Simulation summary

crystal & symmetry & case & method & result \\
\hline
Al$_{2}$Na$_{2}$SSe$_{3}$ & No. 5 & - & PET-OMAD-S (machine-learned potential) & lowest zone-center optical phonon frequency (negative if imaginary) 59.16 1/cm \\
damiaoite (In$_{2}$Pt) & - & +0.75% uniaxial strain along [110] & WC & lowest zone-center optical phonon frequency (negative if imaginary) 130.3 1/cm \\
ScAgSiSn & Pmmm & - & GGA-PBEsol & near-Fermi-level density of states (DOS, window half-width ≈ 0.2 eV) 0.433 states/eV per atom; mean Fermi velocity ⟨v$_{F}$⟩ 6.644 10⁵ m/s; G$_{VRH}$ 34.48 GPa; Hill Young's modulus E$_{H}$ 91.94 GPa; free-carrier plasma energy averaged over all directions 6.195 eV; direction-averaged ρλ 10.53 10⁻¹⁶ Ω m² \\
NaNO3 & R32 & - & DSH & calculated band gap 8.75 eV \\
ordered Sn$_{0.25}$Ge$_{0.625}$Si$_{0.125}$ & No. 156 & -3% uniaxial strain along [0001] & GGA-PBEsol & calculated band gap 0.00 eV \\
lithium aluminum selenide & R-3m & - & BEEF-vdW & elastic stiffness c13 17.74 GPa; elastic stiffness c33 85.80 GPa; elastic stiffness c44 25.97 GPa; Poisson's ratio from the Hill-averaged bulk and shear moduli 0.213; speed of sound (longitudinal, polycrystalline) 4.899 km/s; speed of sound (shear waves, polycrystal) 2.959 km/s \\
PbAgBi & P63mc & - & GGA-PBEsol & calculated band gap 0.00 eV \\
GaMn$_{3}$Hf$_{2}$ & No. 166 & +0.5% biaxial strain in the (0001) plane & r²SCAN & strain perpendicular to the (0001) plane -0.387 % \\
Ru$_{2}$BaBP & No. 107 & - & HISS & cell volume per atom 18.5 Å³ per atom \\
Al$_{2}$VTi$_{3}$N$_{2}$ & No. 156 & - & GGA-PBEsol & lowest zone-center optical phonon frequency (negative if imaginary) 106.0 1/cm; phonon resistivity ρ$_{ph}$ perpendicular to c at T = 300 K 22.01 micro-ohm cm; ρ$_{ph}$(300 K) along c 64.15 micro-ohm cm; electron-phonon interaction constant lambda 0.346; mean free path of electrons at 300 K 5.815 nm \\
NiRuMo$_{2}$ & No. 123 & - & MACE-MPA-0 (machine-learned potential) & elastic stiffness c44 121.8 GPa; Poisson's ratio from the Hill-averaged bulk and shear moduli 0.332; speed of sound (longitudinal, polycrystalline) 6.218 km/s; speed of sound (shear waves, polycrystal) 3.117 km/s; Debye temperature from elastic constants 431.9 K \\
AgTi4 & I4/mmm & - & HSE & cell volume per atom 17.3 Å³ per atom \\